First-principles data

| crystal | functional | volumetric mass density [g/cm3] | E_hull (compound itself excluded from the hull) [meV/atom] | crystal binding energy relative to isolated atoms [eV per atom] | observed |
|---|---|---|---|---|---|
| zircon LuVO4 | PBE | 6.12 | -174 | 6.66 | density 6.266 g/cm³ (zircon-type, single crystal, 296 K, X-ray density, single-crystal X-ray diffraction) |